Calculated properties

## O vacancy decorated with SH near the interface of amorphous HfO<sub>2</sub> on amorphous In<sub>2</sub>O<sub>3</sub>, 0.6 Å from interface 1 on the amorphous In<sub>2</sub>O<sub>3</sub> side
HISS results
remark: one site in one model; the passivant doesn't stay bonded at the defect; includes a wider rearrangement of the stack; its depth differs with its charge; the same calculation in HSE06 missed its lab check
trap energy E<sub>T</sub> − E<sub>V</sub> for the +6/+5 transition, with respect to the a-In<sub>2</sub>O<sub>3</sub> valence band: 1.62 eV
trap energy E<sub>T</sub> − E<sub>V</sub> for the +5/+3 transition, with respect to the a-In<sub>2</sub>O<sub>3</sub> valence band: 1.85 eV

## H interstitial defect near the SiO<sub>2</sub>–GaN(1-100) interface, site in a-SiO<sub>2</sub> at 4.6 Å from interface no. 1, bound to 1 O in the +1 state and to 1 Si in the -1 state
HSE06 results
remark: one site in one model; a metastable level; its depth differs with its charge; this method missed its lab check; includes rebonding
ε<sub>vert</sub>(-1→0) − E<sub>VBM</sub>(GaN): 0.18 eV
reorganisation energy released in charge state 0 after vertical charge transition from -1: 2.50 eV
ΔQ between the relaxed geometries of charge states 0 and -1: 9.2 amu^½ Å

## surface reaction Al(CH<sub>2</sub>CHCH<sub>2</sub>)(CH<sub>3</sub>)_ads → Al(CH<sub>3</sub>)_ads + CH<sub>2</sub>CHCH<sub>2</sub>_ads on Ni<sub>2</sub>Al<sub>3</sub>(10-11), Al termination
optB88-vdW//rev-vdW-DF2 results
remark: the same calculation in rev-vdW-DF2 missed its lab check
barrier height from the adsorbed reactant to the transition state: 0.25 eV

## gas-phase dissociative electron attachment e⁻ + SeMePh → SePh⁻ + CH3
ωB97M-V//ωB97X-D3(BJ) results
remark: not checked against measurements
reaction threshold energy from thermochemistry at 0 K: 0.31 eV

## Ni(CO)4 adsorbed on Ni-terminated δ-Ni2Si(100) (axes b < a < c) precovered with 4.8 I per nm², 1.05 nm² cell
r2SCAN+rVV10//rev-vdW-DF2 results
remark: the same calculation in rev-vdW-DF2 missed its lab check on clean surfaces; the layer rearranges into a higher form than its reference, and a lower one may exist; it may split as it lands
binding energy to the surface (negative if bound): -2.41 eV

## zinc-blende GaAs (F-43m), selenium incorporated on the arsenic sublattice next to oxygen incorporated on the arsenic sublattice, charge +1, spin 1/2, about Cs symmetry, nucleus: Ga with 4 As at 2.44 to 2.46 Å, 4.09 Å from the atom with the most spin, mean of 2 alike
PBEsol on HSE06 geometries results
remark: this charge is never the stable one
∫(ρ↑ − ρ↓) dV over the atom's Voronoi cell: 0.025 electrons

## hydroxylated α-Al2O3(0001), with 15.3 bridging OH per nm², reaction O-H* + SiH3(NSi2H6) → O-SiH3* + disilazane (first ligand exchange), 1.37 nm² cell
RPBE//r2SCAN+rVV10 results
remark: r2SCAN+rVV10 missed its lab check on barriers
forward barrier, highest climb from a minimum to a saddle point: 1.16 eV
reverse barrier (largest rise from a minimum to a saddle): 1.46 eV

## bare TiO<sub>2</sub> rutile (110) surface, C atom (in C2H3O2; bonded to 2 O and C) of reacted acetic acid (split into C2H3O2 (on Ti) and H (on O)), coverage 0.87 × 10¹⁴ cm⁻²
r2SCAN on r2SCAN+rVV10 geometries results
remark: other products may be lower
ground-state QTAIM charge of C: 1.62 e

## initially bare Ge(100), with buckled dimers (p(2×2)), then modified (added Cl: 4.7 per nm²), recoil ejection of Cl from the surface, kick along the outward normal to the Cl atom, which has 1 Cl-Ge bond to the surface and is outermost, 1.28 nm² cell at 0 K, one trajectory after a recoil of 4.054 eV
r2SCAN molecular dynamics results
change in potential energy ΔU at t = 13.15 fs: 1.01 eV
change in potential energy ΔU at t = 25.11 fs: 1.89 eV
change in potential energy ΔU at t = 43.21 fs: 2.68 eV
change in potential energy ΔU at t = 67.1 fs: 3.16 eV
change in potential energy ΔU at t = 93.89 fs: 3.40 eV

## GaN (P6<sub>3</sub>mc), ordered substitutional alloy with Si occupying 1/8 of the Ga sites, hexagonal wurtzite, P3m1-symmetric Ga<sub>7</sub>SiN<sub>8</sub> cell with no net charge, stretched along [0001], free of lateral and shear stress
r²SCAN results
Ga-N bond length (most elongated bond of this type) under a tensile strain of 0%: 1.987 Å
Ga-N bond length (most elongated bond of this type) under a tensile strain of 1%: 2.001 Å
Ga-N bond length (most elongated bond of this type) under a tensile strain of 2.5%: 2.024 Å
Ga-N bond length (most elongated bond of this type) under a tensile strain of 5%: 2.074 Å
Ga-N bond length (most elongated bond of this type) under a tensile strain of 7.5%: 2.152 Å
Ga-N bond length (most elongated bond of this type) under a tensile strain of 10%: 2.272 Å

## (0001) surface of β-Si<sub>3</sub>N<sub>4</sub> covered by 6.0 NH<sub>2</sub> and 6.0 NH per nm², reaction N-H* + FeCp2 → N-Fe(C5H5)* + CpH (first ligand exchange), cell cross-section 1.50 nm² parallel to the surface
transition-state theory on rev-vdW-DF2//r2SCAN+rVV10 results
remark: r2SCAN+rVV10 missed its lab check on barriers; a spin crossing wasn't calculated; its electronic state is in doubt
log10 of the rate constant in s⁻¹ from the adsorbed state at 100 °C: -27.7
log10 of the rate constant in s⁻¹ from the adsorbed state at 200 °C: -18.9
log10 of the rate constant in s⁻¹ from the adsorbed state at 300 °C: -13.2
log10 of the rate constant in s⁻¹ from the adsorbed state at 400 °C: -9.2

## amorphous InGaZnO4 with 6.9 OH per nm², reaction O-H* + Sn(tBu)(NMe2)3 → O-Sn(tBu)(NMe2)2* + HNMe2 (first ligand exchange), 1.16 nm² cell
RPBE//r2SCAN+rVV10 results
remark: r2SCAN+rVV10 missed its lab check on barriers; a barrierless path may exist; one patch of a glass that a learned potential made
ΔE‡ relative to the adsorbed reactants: 0.51 eV
E<sub>TS</sub> relative to the separated reactants: 1.06 eV
transition-state energy relative to the adsorbed products: 0.74 eV
overall kinetic barrier (largest E<sub>later</sub> − E<sub>earlier</sub> over all pairs of states, counting desorption): 1.06 eV

## 4H-SiC (P6<sub>3</sub>mc), sodium incorporated on the carbon sublattice, 4H, h-site C, charge +2, 1 unpaired electron, Na relaxed away from the site like an interstitial beside a vacancy, defect density 1e20 cm⁻³, without free-carrier scattering, averaged over crystal directions
HSE06 (partly with r2SCAN force constants) + T-matrix and Boltzmann transport results
remark: the same calculation in r2SCAN missed its lab check on dopants that give free carriers; the defect's scattering is probably a little low; leaves out scattering by the defect's spin or reorientation; may not be converged in the phonon mesh; from a small supercell, whose images affect the defect strongly; rough, as a distortion around the defect is nearly unstable
κ<sub>ph</sub> at 300 K for a 20 nm phonon-boundary scattering length: 23.5 W/m-K
κ<sub>ph</sub> at 300 K for a 100 nm phonon-boundary scattering length: 46.6 W/m-K
κ<sub>ph</sub> at 300 K for a 1000 nm phonon-boundary scattering length: 74.0 W/m-K

## WS<sub>2</sub>, 6 layers, stacking sequence AbA/BcB/CaC/AbA/BcB/AbA, stacking listed bottom to top, anions in uppercase
r2SCAN+rVV10 results
remark: not checked against measurements
projected weight of the highest-energy valence band state on layer 6 from the bottom: 9 %
conduction band edge at K with respect to the vacuum level above the slab: -4.154 eV
contribution of layer 1 from the bottom to the conduction band minimum: 100 %
contribution of layer 2 from the bottom to the conduction band minimum: 0.00 %
contribution of layer 3 from the bottom to the conduction band minimum: 0.00 %
contribution of layer 4 from the bottom to the conduction band minimum: 0.00 %

## monoclinic HfO2 (P21/c), S on O's site next to Sc on Hf's site, charge 0, spin 1/2, on the O site with 3 Hf at a mean 2.08 Å, about C1 symmetry, nucleus: O with 2 Hf at 2.04 to 2.07 Å and 1 Sc at 2.25 Å, 2.35 Å from the atom with the most spin
HSE06 results
remark: this charge is never the stable one
l = 1 component of the spin population in the atom's PAW sphere: 0.240 electrons

## wurtzite AlN, oxygen incorporated on the nitrogen sublattice next to hafnium incorporated on the aluminum sublattice, charge -2, atom: Al with 1 O at 1.88 Å and 3 N at 1.95 to 1.97 Å, 1.9 Å from the defect
r²SCAN results
Al Bader charge q (ground state): 2.12 e
defect-induced change in the Bader charge on aluminum: -0.28 e

## short-circuited TiN(111)/Hf<sub>0.5</sub>Zr<sub>0.5</sub>O<sub>2</sub>(001)/TiN(111) capacitor with a polar Pca2_1 film and Ti-terminated electrodes, 8 cation planes thick, ordered alloy, rock-salt TiN strained to fit the film, abrupt single-domain model, polarization counted from cubic fluorite, with Nb in place of all the outermost cations and 1/2 O added for each outermost cation at its top interface, polarized toward the top interface, planes counted from the interface that the polarization points away from
r2SCAN+rVV10 results
remark: not checked against measurements
out-of-plane component of the cation–anion relative polar displacement for cation layer 2: 0.29 Å
out-of-plane component of the cation–anion relative polar displacement for cation layer 3: 0.30 Å
out-of-plane component of the cation–anion relative polar displacement for cation layer 4: 0.30 Å
out-of-plane component of the cation–anion relative polar displacement for cation layer 5: 0.30 Å
out-of-plane component of the cation–anion relative polar displacement for cation layer 6: 0.30 Å
out-of-plane component of the cation–anion relative polar displacement for cation layer 7: 0.30 Å

## Ru at the Σ9 symmetric tilt GB in fcc Ir with boundary plane (114) and tilt axis [1-10], solute in place of Ir, solute density per area 3.19 nm⁻²
r²SCAN results
remark: a lower structure may exist; the solute's site lies off the boundary plane
shortest Ru–Ir interatomic distance: 2.67 Å
closest Ru-Ru approach: 2.72 Å
Ru solute Bader net charge: 0.34 e
expansion normal to the boundary relative to the clean boundary: -0.02 Å

## amorphous In-Ga-Zn-O (In:Ga:Zn = 2:1:3), In atom (bonded to 6 O at 2.05 to 2.37 Å), quenched structure 6, no defects
r²SCAN results
remark: such values missed their lab check, which had only other elements; a learned potential made the glass
quadrupole coupling constant C_Q of ¹¹⁵In: 256 MHz
quadrupolar asymmetry: 0.70

## a shorted capacitor of polar (Pca21) Hf0.5Zr0.5O2 (001) between Ta-ended TaN(111) electrodes, 8 cation planes thick, ordered alloy, rock-salt TaN strained to fit the film, abrupt single-domain model, polarization counted from cubic fluorite, with 1/2 O removed and 1/2 N added for each outermost cation at its top interface, polarized away from the top interface, at the interface that the polarization points toward
r2SCAN+rVV10 results
remark: not checked against measurements; an electrode reconstructed
Zr(film)–Ta(electrode) contacts per unit interface area: 16.4 per nm²
shortest Zr(film)–Ta(electrode) distance: 2.92 Å
average Zr(film)–Ta(electrode) contact distance: 3.37 Å

## step CH<sub>3</sub>CH<sub>2</sub>I* → CH<sub>3</sub>CHI* + H* on hfac-precovered Ru(0001) (1.3 hfac/nm²), 1.59 nm² cell, hfac: hexafluoroacetylacetonate
r2SCAN+rVV10//rev-vdW-DF2 results
remark: the same calculation in rev-vdW-DF2 missed its lab check on clean surfaces' barriers; only an estimate, as no saddle converged; further bonds break past the saddle
barrier height from the adsorbed reactant to the transition state: 0.63 eV
reverse activation energy relative to the separately adsorbed products: 0.96 eV

## one fluorine atom introduced into the amorphous Ta<sub>36</sub>Si<sub>14</sub>N<sub>50</sub> structure, averaged over the simulated samples
r²SCAN results
remark: not checked against measurements; a cell of the glass isn't fully settled; the settled glass's own saddles weren't calculated, which makes the barrier unsure; a learned potential made the glass
ΔZPE of the permeation activation energy, from gas-phase F<sub>2</sub>: 0.02 eV

## α-cristobalite SiO<sub>2</sub>(101) surface with 4.9 single silanols/nm², etch step (*O)3SiF + HCl(g) + NH3(g) → (*O)2SiClF + *OH + NH3(g) (HCl breaking the Si-O back bond, with NH3 as the proton's relay), computational cell spanning 1.63 nm² in the surface plane
HSE06-D3(BJ)//r2SCAN+rVV10 with a CCSD(T) cluster correction results
remark: not checked against measurements; the product is barely a minimum
reaction energy from separated reactants to adsorbed products: 0.35 eV

## zinc-blende Ge<sub>0.5</sub>Si<sub>0.5</sub> (F-43m), rhodium incorporated on the silicon sublattice, ordered model, charge q = 0, spin moment 1 μ<sub>B</sub> per defect, n<sub>def</sub> = 1×10²⁰ cm⁻³
PBEsol (partly with r2SCAN force constants) + T-matrix and Boltzmann transport results
remark: the same calculation in r2SCAN missed its lab check; leaves out scattering by the defect's spin or reorientation; rough, as its electronic state depends on the k-points; the real, disordered material conducts heat much less well
average rate of phonon scattering by defects at 0.5 THz from bond-stiffness changes alone: 0.31 ns⁻¹
average rate of phonon scattering by defects at 1 THz from bond-stiffness changes alone: 11 ns⁻¹
average rate of phonon scattering by defects at 1.5 THz from bond-stiffness changes alone: 350 ns⁻¹
average rate of phonon scattering by defects at 2 THz from bond-stiffness changes alone: 64 ns⁻¹
average rate of phonon scattering by defects at 3 THz from bond-stiffness changes alone: 78 ns⁻¹
average rate of phonon scattering by defects at 4 THz from bond-stiffness changes alone: 84 ns⁻¹

## A-type La<sub>2</sub>O<sub>3</sub>, carbon incorporated on the oxygen sublattice, net spin moment: 2 μB for charge 0, 1 μB for charge -1
HSE06 results
remark: such values missed their lab check
reorganisation energy λ for q = 0, starting at the q = -1 equilibrium geometry: 0.74 eV
dimensionless Huang–Rhys coupling constant S for the defect relaxing in charge state 0 from its charge -1 geometry: 22
ħΩ (charge 0, 0/-1 configuration coordinate): 25 meV
reorganisation energy λ for q = -1, starting at the q = 0 equilibrium geometry: 0.75 eV
dimensionless Huang–Rhys coupling constant S for the defect relaxing in charge state -1 from its charge 0 geometry: 23
ħΩ (charge -1, 0/-1 configuration coordinate): 25 meV

## NiAl (Pm-3m), randomly placed Zr atoms on Al sites, 2.8 per 100 lattice sites, or 6% of the Al sites
GGA-PBEsol results
typical d<sub>NN</sub>(Zr–Zr): 4.50 Å
typical interatomic distance from zirconium to the closest aluminum atom: 2.90 Å
typical interatomic distance from zirconium to the closest nickel atom: 2.55 Å
typical d<sub>NN</sub>(Al–Al): 2.84 Å
typical interatomic distance from aluminum to the closest nickel atom: 2.46 Å
typical d<sub>NN</sub>(Ni–Ni): 2.82 Å

## amorphous InGaO_x (In/Ga = 1/2), Ga atom (neighbours O at 1.80, 1.83 and 1.85 Å; H at 1.70 Å; nearest metal Ga at 3.03 Å; 1.7 Å from the defect) at an O vacancy holding one H (charge +1; as H on metal; the missing O was bonded to 1 In and 3 Ga; nearest metals Ga at 1.9 Å, Ga at 1.9 Å, Ga at 2.4 Å, In at 2.7 Å and Ga at 3.2 Å)
HSE06 on r2SCAN geometries results
remark: such values missed their lab check; a learned potential made the glass
⁷¹Ga quadrupolar coupling constant C_Q: 18.0 MHz
quadrupolar asymmetry: 0.10

## TiO<sub>2</sub>:Lu,H (rutile, 1 Lu_Ti + 1 H_i in 16 f.u.), most stable ordering identified (P1), optimized at zero stress, undistorted rutile axes labeled so that a ≤ b
r2SCAN+rVV10 results
remark: not checked against measurements; the rutile cell can't hold a distortion that may lower it
lattice parameter a: 4.580 Å
lattice constant b: 4.653 Å
c lattice parameter: 2.982 Å
V per formula unit: 31.77 Å^3
maximum deviation from 90° of the angles between lattice vectors: 0.8 °

## intact O<sub>2</sub> molecule in the interstitial space of amorphous In–Ga–Zn oxide (In/Ga/Zn = 1/2/1)
HISS results
remark: a learned potential made the glass; not checked against measurements; it may sooner change its charge at most sites; a lower hop is often missed; one hop doesn't show how mobile it is; the sites that gave a value needn't be typical
standard deviation σ over sites neighbouring voids of the smallest energy barrier for O<sub>2</sub> to reach another site in one jump in the 0 charge state: 1.12 eV

## gas-phase proton-transfer reaction SiH<sub>2</sub>Cl<sub>2</sub> + PH<sub>3</sub> → PH<sub>2</sub>SiHCl<sub>2</sub> + H<sub>2</sub>
transition-state theory with Eckart tunneling on CCSD(T)//ωB97X-D3(BJ) results
remark: the same calculation in ωB97M-V missed its lab check on rates
log₁₀[k<sub>∞</sub>(100 °C)/(cm³ molec⁻¹ s⁻¹)]: -46.0
log₁₀[k<sub>∞</sub>(200 °C)/(cm³ molec⁻¹ s⁻¹)]: -39.4
log₁₀[k<sub>∞</sub>(300 °C)/(cm³ molec⁻¹ s⁻¹)]: -34.9
log₁₀[k<sub>∞</sub>(400 °C)/(cm³ molec⁻¹ s⁻¹)]: -31.6

## interstitial Ag in organosilicate glass (SiCOH) with CH<sub>2</sub> making up a quarter of the inter-silicon bridges, q = 0, ensemble mean over amorphous models, lowest-energy site in each
r²SCAN results
remark: the glass is a bond-switching model
q<sub>Bader</sub>(Ag): 0.07 e
total spin magnetic moment: 1 μ_B

## elementary step SiH<sub>2</sub>I<sub>2</sub>* → SiHI<sub>2</sub>* + H* on the F-precovered (10.1 per nm²) Si-terminated RhSi(011) surface of MnP type, axes b < a < c, 1.58 nm² of surface per periodic cell
harmonic transition-state theory on r2SCAN+rVV10//rev-vdW-DF2 results
remark: the same calculation in rev-vdW-DF2 missed its lab check on clean surfaces' barriers; the surface itself rearranges; the layer rearranges into a lower form than its reference; the layer has a lower arrangement that the search missed; the barrier may be too high, as the path starts above the reactants' lowest state; counts from the reactant's rearranged layer; the top may be too high, as its layer is in a higher form than the reactant's; may include a further rebuilding of the surface
200 °C forward rate constant, log10(k/s⁻¹): -12.9
300 °C forward rate constant, log10(k/s⁻¹): -8.5
400 °C forward rate constant, log10(k/s⁻¹): -5.4